DFT results

C54 TiSi2 with Ru substituted on Ti sites at the (131) twin boundary, substituting on the most open Ti site, one solute atom per 0.73 nm², with a the shortest axis and c the longest by r2SCAN (remark: not checked against measurements) -> segregation energy from substitutional solution in the TiSi2 bulk (negative when the solute is bound) -0.06 eV